First-principles data

compound & system & method & remark & result \\
\hline
amorphous ternary oxide containing gallium and zinc in a mole ratio of 1 to 2 & O atom (bonded to 1 Ga and 3 Zn; 3.43 Å from the defect) at interstitial H (charge +1; as a hydroxyl; nearest metals Zn at 2.3 Å, Zn at 2.5 Å, Ga at 2.6 Å, Zn at 2.8 Å and Zn at 2.9 Å) & r2SCAN & not checked against measurements; a learned potential made the glass; without the cell's charged background, about 0.2 eV higher per unit of positive charge; with the core hole its sign may differ & O 1s binding energy shift without final-state effects, relative to the O average in the defect-free film 0.34 eV; change in the atom's initial-state O 1s binding energy on introducing the defect 0.09 eV \\
amorphous ternary oxide containing indium and gallium in a mole ratio of 2 to 1 & O atom (neighbours Ga at 1.89 Å (which has 5 O), Ga at 1.90 Å (4 O), In at 2.18 Å (5 O)), no defects, quench #1, broadening = 1 eV, energy calibrated to expt. ZnO peak & r2SCAN with half a core hole & such values missed their lab check; a learned potential made the glass & oxygen K-edge photoabsorption onset (defined by σ reaching 0.25 Mb) 532.06 eV; normalized first moment of the O K-edge XAS spectrum over 528–548 eV 538.98 eV; O K-edge XANES peak energy (peak 1 of 3) 534.6 eV; absorption peak position E_peak at the O K edge (peak 2 of 3) 538.7 eV; energy of the 3rd of 3 absorption maxima at the oxygen K edge 546.0 eV \\
an O vacancy in amorphous In-Zn oxide (In:Zn = 1:3) & 153-atom sample no. 1 & DD-PBE0 + transition-state theory with r2SCAN prefactors & a learned potential made the glass; not checked against measurements; corrected for the glass's own relaxation & activation energy of the defect's diffusivity at charge +2, 100 to 400 °C 1.46 eV; common logarithm of the pre-exponential diffusion constant D₀ in cm² s⁻¹, charge state +2, 100 to 400 °C -1.3 \\
low-cristobalite SiO2(101) (single-silanol coverage: 4.9 nm⁻²) & band of the antisymmetric C-H stretch of CH3 bonded to Si (6 modes per cell) at the reacting site before the step O-SiMe3* + SiH(NMe2)3 → O-SiH(NMe2)2* + SiMe3(NMe2) (earlier: SiMe3(NMe2) binds at O-H and loses NMe2 as HNMe2), 1.6 nm² supercell & rev-vdW-DF2 & - & average length of the bonds undergoing the stretching vibration 1.103 angstrom \\